We ran r²SCAN on Hg2Nb2O7 (space group C2/c) and found that its shear modulus is 43 GPa and its Young's modulus is 107 GPa.

We ran r²SCAN on osmium iridium phosphide (Os2IrP6) (space group #58) and found that its shear modulus is 145 GPa and its Young's modulus is 354 GPa.

When AlTiO3 (space group P-1) is calculated with r²SCAN+U, the shear modulus is 111 GPa and the Young's modulus is 286 GPa.

We ran r²SCAN on nickel chromium telluride (NiCr2Te3) (space group #167) and found that its shear modulus is 25 GPa and its Young's modulus is 67 GPa.

We ran r²SCAN on ordered NiGe0.5Si0.5 (space group #31) and found that its shear modulus is 78 GPa and its Young's modulus is 203 GPa.

We ran r²SCAN on barium yttrium indium oxide (Ba3YIn2O4) (space group #113) and found that its shear modulus is 28 GPa and its Young's modulus is 72 GPa.

We ran r²SCAN on BaCaSe8Si4Sr8 (space group #31) and found that its shear modulus is 25 GPa and its Young's modulus is 63 GPa.

When aluminum titanium oxide (AlTi15O32) (space group #69) is calculated with r²SCAN+U, the shear modulus is 121 GPa and the Young's modulus is 309 GPa.

We ran r²SCAN on YScAl (space group Pnma) and found that its shear modulus is 37 GPa and its Young's modulus is 92 GPa.

We ran r²SCAN+rVV10 on indium telluride (InTe3) (space group #63) and found that its shear modulus is 15 GPa and its Young's modulus is 39 GPa.

We ran r²SCAN on lead cerium copper oxide (PbCe8Cu2O20) (space group #88) and found that its shear modulus is 54 GPa and its Young's modulus is 145 GPa.

We ran r²SCAN on manganese cobalt silicide (MnCo2Si2) (space group #164) and found that its shear modulus is 88 GPa and its Young's modulus is 228 GPa.

We ran r²SCAN+rVV10 on As3Ga3HgSe2Zn (space group #1) and found that its shear modulus is 34 GPa and its Young's modulus is 87 GPa.

We ran r²SCAN on PtCuZn2 (space group I4/mmm) and found that its shear modulus is 48 GPa and its Young's modulus is 130 GPa.

We ran r²SCAN on CsSc8Te10 (space group P-3) and found that its shear modulus is 29 GPa and its Young's modulus is 73 GPa.

We ran r²SCAN on Hg6SnAs2S2F6 (space group P3m1) and found that its shear modulus is 3 GPa and its Young's modulus is 10 GPa.